Calculated properties

GGA-PBEsol run on tetragonal B₂PbS₄ [I422, #97] (remark: doubtful) finished: CBM effective mass = 0.80 m_0